{"formula": "HfSiO4", "sg": "I41/amd", "case": "vacancy of Si, net spin 1 μB at charge -1 and 2 μB at charge -2, in a metastable form at charge -2", "xc": "HSE06 + one-dimensional multiphonon theory", "remark": "one charge is never the lowest (negative U); a lower electronic state was found; the repulsion is overstated; such values missed their lab check badly, and real capture can be far faster", "direct multiphonon capture cross-section at 300 K (electron capture at charge -1) [cm²]": 5.3e-19, "direct multiphonon capture cross-section at 150 K (electron capture at charge -1) [cm²]": 3.3e-20, "direct multiphonon capture cross-section at 450 K (electron capture at charge -1) [cm²]": 1.8e-18, "direct multiphonon capture coefficient at 300 K (electron capture at charge -1) [cm³/s]": 2.5e-12, "activation energy of the capture cross-section near 300 K (electron capture at charge -1) [eV]": 0.09}
{"formula": "freestanding (111)-oriented cubic Fm-3m ZrO₂ thin film with a thickness of 5 cation layers", "case": "at +1.5% biaxial strain, bare, held to its symmetry", "xc": "r2SCAN+rVV10", "remark": "not checked against measurements; keeps its phase only while its symmetry is held", "surface stress along the cell's 7.29 Å edge (positive if tensile) [N/m]": 5.55, "surface stress perpendicular to the cell's 7.29 Å edge (positive if tensile) [N/m]": 5.54, "magnitude of the shear surface stress along the cell's 7.29 Å edge [N/m]": 0.01}
{"formula": "Si(110), with one H on each top Si atom", "case": "O atom (in Cl2HMoO2; bonded to Mo, and to Si of the surface) of reacted MoO2Cl2 (turned into Cl2HMoO2 (with H from the slab, on Si)), coverage 0.80 per nm²", "xc": "r2SCAN ΔSCF on r2SCAN+rVV10 geometries", "remark": "not checked against measurements; other products may be lower; less sure, as electrons probably drifted into a level that the hole pulls down", "core-level O 1s binding-energy shift (relative to O bonded to Mo in gaseous MoO2Cl2) [eV]": -2.27, "final-state (screening) part of the O 1s shift (relative to O bonded to Mo in gaseous MoO2Cl2) [eV]": -1.66}
{"formula": "an O vacancy near the interface of SiO2 on Si0.5Ge0.5(001) strained to Si", "case": "0.7 Å into the amorphous SiO2 from interface 2, at a site bonded to 2 Si", "xc": "HSE06", "remark": "one site in one model; one charge is only metastable; includes a wider rearrangement of the stack; the carrier is trapped on other atoms nearby; this method missed its lab check", "transition level above valence band of Si0.5Ge0.5 (0/-1) [eV]": 2.14, "transition level below conduction band of Si0.5Ge0.5 (0/-1) [eV]": -1.40, "transition level above valence band of amorphous SiO2 (0/-1) [eV]": 6.77, "transition level below conduction band of amorphous SiO2 (0/-1) [eV]": 0.71}
{"formula": "an isolated pair of neutral Co and Tl atoms", "case": "lowest electronic state found, relative to the separate atoms", "xc": "scalar-relativistic CCSD(T)", "remark": "not checked against measurements; lacks spin-orbit coupling, which matters here", "interaction energy (1 Å apart) [eV]": 184.7, "interaction energy (1.1 Å apart) [eV]": 119.9, "interaction energy (1.2 Å apart) [eV]": 78.55, "interaction energy (1.6 Å apart) [eV]": 13.86, "interaction energy (1.8 Å apart) [eV]": 4.971, "interaction energy (2 Å apart) [eV]": 1.204}
{"formula": "clean α-Fe₂O₃(01-12)", "case": "reaction Fe(acac)3* + 3 H* (on O) → Fe vacancy holding 3 H + Fe(acac)3(g) at a top Fe atom (originally bonded to 5 O), 1.35 nm² surface cell", "xc": "HSE06-D3(BJ)//r2SCAN+rVV10", "remark": "not checked against measurements; a state may be metastable; another spin state is close in energy; crowded by its periodic images", "desorption energy of the etch product [eV]": 3.15}
{"formula": "CHCO(a) → CH(a) + CO(a) on the iridium (211) surface", "xc": "r2SCAN+rVV10//rev-vdW-DF2", "remark": "the same calculation in rev-vdW-DF2 missed its lab check", "activation barrier from the adsorbed reactant [eV]": 0.60}
{"formula": "clean (010) face of orthorhombic NiSi (Pnma, shortest axis b)", "case": "Cl atom (in CH3Cl2Si; bonded to Si, and to Ni of the surface) of reacted SiMeCl3 (split into CH3Cl2Si (on Ni and Si) and Cl (on Si)), surface coverage 0.89 nm⁻²", "xc": "r2SCAN+rVV10", "remark": "the thin slab distorts; the surface is metastable, as it has a lower form; other products may be lower", "bond length Cl-Si [Å]": 2.15, "bond length Cl-Ni (to the surface) [Å]": 2.43, "height above the adsorbate-free surface's top heavy atom [Å]": 2.5}
{"formula": "Cu2O(100) with 5.6 bridging OH per nm² (a model of copper's native oxide)", "case": "reaction HfCl4 → HfCl3* + Cl* at a full inhibitor layer of butanethiol (bound by BuSH + OH* → C4H9S* + H2O; 5.6 per nm²), 1.43 nm² cell, gas at 10 Pa", "xc": "transition-state theory on optB88-vdW//r2SCAN+rVV10", "remark": "not checked against measurements; from a constrained structure, not a true saddle; with estimated vibrations", "log10 of the rate constant of the reaction from the adsorbed state in s⁻¹ (250 °C)": -28.3}
{"formula": "polar o-HfO₂ (Pca21) with 12.5% Y on the cation sublattice, 3.12% compensating vacancies on the O sublattice and sequential dopant filling of neighboring cation planes normal to the a axis", "case": "polarization flipped uniformly in a stress-free Hf₂₈Y₄O₆₂ cell, polar layers and nonpolar spacers trading roles", "xc": "PBEsol", "remark": "not checked against measurements", "switching barrier [meV per formula unit]": 60.0, "energy of the reversed state relative to the start, with the dopants left in place [meV per formula unit]": 38.5, "spontaneous polarization (half the charge switched along c) [μC/cm²]": 44.7}
{"formula": "pre-reactive complex for the protonolysis reaction AlCl₃ + HI → AlCl₂I + HCl in the gas phase", "case": "S = 0", "xc": "ωB97M-V//ωB97X-D3(BJ)", "remark": "not checked against measurements", "enthalpy at 298 K relative to the separated reactants [kJ/mol]": -32.6}
{"formula": "Pb adatom on substrate-free graphene with a 5/7-ring tilt grain boundary of misorientation 21.8°", "case": "TS for passing through the sheet", "xc": "r2SCAN+rVV10", "distance from the sheet's mid-plane [Å]": 0.79, "Bader charge of Pb [e]": 1.29, "Hirshfeld moment of Pb [μB]": 0.00, "net spin moment [μB]": 0, "shortest Pb-C distance [Å]": 2.08, "deformation energy of the sheet [eV]": 12.19}
{"formula": "amorphous In-Ga-Zn oxide (In:Ga:Zn = 1:3:2)", "case": "Ga atom (bonded to 4 O; 3.80 Å from the defect) at an O vacancy holding one H (charge -1; as H on metal; the missing O was bonded to 1 Ga and 3 Zn; nearest metals Ga at 1.6 Å, Zn at 1.6 Å, Ga at 2.0 Å, Ga at 3.2 Å and Ga at 3.3 Å)", "xc": "LAK on r2SCAN geometries", "remark": "such values missed their lab check; a learned potential made the glass; it may ionize in a larger cell; metals trap two of the electrons, and in HSE06 such forms are almost never as stable as charge +1; the sign means little, as η is near 1", "quadrupole coupling C_Q of ⁷¹Ga [MHz]": -17.4}
{"formula": "Co cluster with 5 atoms on Cu(111)", "case": "unreacted with the surface", "xc": "RPBE", "remark": "the same calculation in r2SCAN+rVV10 missed its lab check", "energy of the heaped or upright form less the flat-lying form [eV]": -0.15}
{"formula": "antiperovskite AlSc₃C", "case": "after r2SCAN structural relaxation", "xc": "LAK", "ballistic conductance per area (across the (001) plane) [×10¹⁵ S/m²]": 0.0534, "ballistic conductance per area (across the (110) plane) [×10¹⁵ S/m²]": 0.0487, "ballistic conductance per area (across the (111) plane) [×10¹⁵ S/m²]": 0.0495}
{"formula": "amorphous multicomponent oxide with In, Ga and Zn cations in a mole ratio of 4:1:1", "case": "O atom (bonded to 3 In; 2.25 Å from the defect) at interstitial H (charge -1; as H on metal; nearest metals Zn at 1.6 Å, In at 1.8 Å, In at 3.0 Å, Ga at 3.2 Å and In at 3.2 Å)", "xc": "r2SCAN", "remark": "such values missed their lab check; a learned potential made the glass; usually not the lowest form at this charge", "quadrupole coupling C_Q of ¹⁷O [MHz]": 3.48, "field-gradient asymmetry η": 0.48}
{"formula": "Cl_i in amorphous InGaZnO₄ with a low mass density of 5.24 g/cm³", "case": "site where the -1 charge state is a chloride anion, Cl coordinated to one Zn at 2.47 Å and two In at 2.64 and 2.71 Å, EF at the conduction band edge, with respect to 1/2 Cl₂", "xc": "HSE06", "remark": "a learned potential made the glass; not checked against measurements; one site in one model", "formation energy (charge -1) [eV]": -1.43}
{"formula": "Rh₃V", "sg": "No. 221", "xc": "HSE06", "remark": "not checked against measurements; this method has a lower state, which isn't used", "ballistic conductance per area (across the (001) plane) [×10¹⁵ S/m²]": 0.766, "ballistic conductance per area (across the (110) plane) [×10¹⁵ S/m²]": 0.720, "ballistic conductance per area (across the (111) plane) [×10¹⁵ S/m²]": 0.729, "ballistic conductance per area (mean over all planes) [×10¹⁵ S/m²]": 0.738}
{"formula": "a shorted capacitor of polar (Pca21) ZrO2 (001) between Si-ended NiSi2(001) electrodes", "case": "8 cation planes thick, fluorite-type NiSi2 strained to fit the film, abrupt single-domain model, polarization counted from cubic fluorite", "xc": "PBEsol on r2SCAN+rVV10 geometries", "remark": "not checked against measurements; the electrode is strained by up to 5.8%; an electrode reconstructed", "out-of-plane electric field in the film (negative if it opposes the polarization) [MV/cm]": -0.4}
{"formula": "clean RuAl(110) surface", "case": "F atom (bonded to Mo, and to Al of the surface; F-Mo 2.26 Å, F-surface Al 1.81 Å; one of 2 alike) of intact adsorbed MoF6, surface coverage 1.00 nm⁻²", "xc": "RPBE ΔSCF on r2SCAN+rVV10 geometries", "remark": "not checked against measurements; partly dissociated, with a bond stretched by over 18%; at best metastable, as a reacted form is lower", "core-level F 1s binding-energy shift (relative to F bonded to Mo in gaseous MoF6, after adding the adsorbate-free surface's work function) [eV]": -4.16}
{"formula": "Cl* + Si₂H₆* → HCl* + SiH₃SiH₂* on Si-terminated NbSi₂(10-12)", "xc": "harmonic transition-state theory on RPBE//rev-vdW-DF2", "log10 of the forward rate constant in s⁻¹ (200 °C, per site at unit coverages)": -0.5, "log10 of the forward rate constant in s⁻¹ (300 °C, per site at unit coverages)": 2.0, "log10 of the forward rate constant in s⁻¹ (400 °C, per site at unit coverages)": 3.7, "log10 of the backward rate constant in s⁻¹ (300 °C, per site at unit coverages)": 6.1}
{"formula": "Y,Ce-codoped m-HfO₂ (P21/c), 12.5% Y and 6.25% Ce per cation site, compensating V_O on 3.12% of O sites", "case": "zero pressure, one Hf₂₆Y₄Ce₂O₆₂ SQS", "xc": "r2SCAN+rVV10", "effective coordination number of O": 3.3, "mean bond length of O [Å]": 2.142}
{"formula": "gaseous SiH3Et", "case": "name: ethylsilane", "xc": "binary-encounter-Bethe (BEB) theory on Hartree-Fock orbitals with an ωB97M-V threshold", "remark": "not checked against measurements", "peak total electron-impact ionization cross section [Å²]": 9.83, "electron energy at the peak of the ionization cross section [eV]": 68}
{"formula": "gaseous Al(vinyl)2", "case": "name: divinylaluminium", "xc": "ωB97X-D3(BJ)", "Hirshfeld charge on the Al atom [e]": 0.40, "Hirshfeld charge on each vinyl ligand [e]": -0.20, "Hirshfeld spin population on the Al atom": 0.78, "Hirshfeld spin population on each vinyl ligand": 0.11}